Formula  Space group  Functional  Remark  Result
HgZr4N3 (0001) surface  #194  PBEsol  -  surface energy 1.7 J/m2
Ni6Mo2Sb2O17  #155  r²SCAN+U+rVV10  the magnetic order is undecided  largest atomic moment 1.70 μB; magnetisation 0.00 T; lead of parallel spins over the best other order -13 meV per magnetic atom
ZnSiO2(OH)2  #7  r²SCAN+D4  -  density 3.36 g/cm³
Hf7Nb2N9  #225  r2SCAN  -  volume 11 Å³/atom